Computed values

At the MS-B86bl level, the (001) surface of Mg2NF (I41/amd) (5.0 Å film) shows a CBM depth below vacuum of 2.09 eV. At the PBEsol+DMFT level, the neutral point defect V_Mn in monoclinic MnMg2BaSe4 (#11) (32-atom supercell) shows a largest long-lived d-shell local moment in the paramagnetic state of 4.485 μ_B and a highest instantaneous on-site magnetic moment of the d electrons of 4.547 μ_B. According to DFT (PBEsol), the (110) cubic FeWV2 surface (#225) (thickness t = 6.2 Å) (remark: doubtful) has a surface energy σ of 3.24 J m-2. According to PET-OMat-S (machine-learned potential), Ru4SiGe (Pmn21) has a bulk modulus K of 243 GPa. According to r2SCAN+SOC, the (110) surface of BaSr3Zn2 (P4mm) (8.3 Å film) has a vacuum work function of 2.66 eV. At the r2SCAN+SOC level, the (001) tetragonal AlAu surface (#129) (thickness t = 10.5 Å) shows a surface energy σ of 0.95 J m-2. At the DFT (PBEsol) level, PtZn4Ag4 (Cm) (remark: doubtful: the cells may differ in a second way, such as a distortion that only some of them made, so their differences needn't come from the stated change) shows a DOS within ~0.4 eV of E_F of 0.278 states/eV per atom. At the PBEsol+D3(BJ) level, the (110) orthorhombic In2S3 surface (#44) (thickness t = 11.2 Å) shows an ionization potential of 6.50 eV. According to DFT-LDA, the (110) cubic GaCoRuZr surface (#216) (thickness t = 10.8 Å) (remark: doubtful: it includes the strain energy of another functional's geometry) has a surface energy σ of 2.33 J m-2. According to optB86b-vdW, monoclinic HgIn4SeTe2 (#10) has a DOS within ~0.4 eV of E_F of 0.389 states/eV per atom. At the HISS level, the (100) tetragonal Si3Ge2Sn surface (#119) (4.0 Å film with H-terminated surfaces) shows a calculated band-gap energy of 2.37 eV. At the DFT (PBEsol) level, the point defect C_N (next to 1 In, 2 Sc and 3 Y) in monoclinic In2Sc3Y3N8 (#10) (substituted fraction x = 1/16) shows a substitutional energy of 3.86 eV. According to BEEF-vdW, a neutral W-on-Ru antisite (site 2 of 8) in W3MoRu12 (Pmm2) (32-atom cell) has a DOS within ~0.4 eV of E_F of 0.967 states/eV per atom. According to EV93, the point defect P_Se (site 3 of 7) in trigonal Al3Ga5Se7S (#156) (doped with 3.57% phosphorus) has a calculated width of the largest electronic gap close to E_F of 0.636 eV and a calculated electronic gap between occupied and empty levels of 0.238 eV. According to r2SCAN meta-GGA, a (110) film of ScHf3Pt2 (about 8 Å thick (on the ordered crystal's own axes), with Y for the outermost Sc) has a calculated band-gap energy of 0.00 eV. According to r2SCAN meta-GGA, a neutral Fe vacancy in FeBiO4 (Cmmm) (24-atom cell, from the pure elements) (remark: doubtful) has a defect formation enthalpy ΔH_f of 7.05 eV. According to HSEsol, the (100) tetragonal AgCsCl2 surface (thickness t = 9.9 Å) (remark: doubtful: it includes the strain energy of another functional's geometry) has a surface energy σ of 0.19 J m-2. At the r2SCAN+SOC level, the (100) orthorhombic Ga3V4Ta surface (#71) (thickness t = 8.5 Å) shows a vacuum work function of 4.02 eV. According to HSE06 hybrid DFT, LaCN2F (P21/m) has a calculated band-gap energy of 4.19 eV. At the r2SCAN meta-GGA level, monoclinic CoLa2Ge2 (#12) shows an average volume per atom of 23.2 Å^3/atom. According to r2SCAN meta-GGA, the point defect As_Se (next to 6 Pb) in orthorhombic SnPb3S2Se2 (#25) (substituted fraction x = 1/8) has a unit-cell edge length a of 4.286 Å, a lattice parameter b of 6.038 Å, a c-axis lattice parameter of 8.505 Å, a ⟨d_NN⟩ (dopant site, 6-fold coordination) of 2.981 Å and a volume change per atom of -0.961 %. According to DFT (PBEsol), monoclinic HgCu2SiTeS3 (#8) has an average volume per atom of 20.8 Å^3/atom. According to DFT (PBEsol), the point defect As_Te (next to 1 Bi and 5 Sb) in a sheet of BiSb3Se4Te2 (substituted fraction x = 1/4) (remark: doubtful: the moment doesn't fit the electron count, so bands are partly filled on this k-mesh) has a total spin moment m_s of the cell of 0.775 μ_B and a maximum site-projected spin moment of 0.084 μ_B. According to DFT (PBEsol), Co substituting for Al in TiCu2Al (Fm-3m) (1 in 8) has a substitutional energy of 1.21 eV. At the r2SCAN meta-GGA level, the point defect Au_Ir (site 2 of 3) in orthorhombic Ir4La2MgSi3 (#21) (substituted fraction x = 1/12) shows a unit-cell edge length a of 5.945 Å, a lattice parameter b of 5.890 Å, a c-axis lattice parameter of 10.40 Å, a ⟨d_NN⟩ (dopant site, 4-fold coordination) of 2.555 Å and a volume change per atom of 0.851 %. According to PET-OMat-S+D3(BJ) (machine-learned potential), orthorhombic Bi2Se2Te (#71) (remark: doubtful: it relaxed to a cell whose proportions differ from the given one's by over 8%) has a formation energy of -0.22 eV atom⁻¹. In experiments on Bi2Se2Te (R-3m), the formation enthalpy is -128 kJ/mol. According to HSE06 hybrid DFT, orthorhombic Sn2SrTe3 (#26) has a formation energy of -0.75 eV atom⁻¹. At the v2-sregTM level, the (0001) hexagonal Zn2IrGe surface (#194) (thickness t = 4.1 Å) (remark: doubtful) shows a vacuum work function of 3.63 eV. According to r2SCAN meta-GGA, the (100) surface of Rb2MgHF3 (Immm) (4.0 Å film) (remark: doubtful) has a calculated band-gap energy of 4.34 eV. According to MGGAC, the (110) tetragonal BiSnInMg surface (#99) (thickness t = 12.2 Å) (remark: doubtful: the cells may differ in a second way, such as a distortion that only some of them made, so their differences needn't come from the stated change) has a vacuum work function of 4.15 eV. According to r2SCAN meta-GGA, the neutral point defect Co_S in rhombohedral CoTi3S6 (#148) (30-atom supercell) has a spin polarization near the Fermi level of -25.32 %, a total spin moment m_s of the cell of 5.771 μ_B and a maximum site-projected spin moment of 2.057 μ_B. According to DFT (PBEsol), the (110) orthorhombic Ni3Fr2Te4 surface (#69) (thickness t = 8.6 Å) has a surface energy σ of 0.57 J m-2.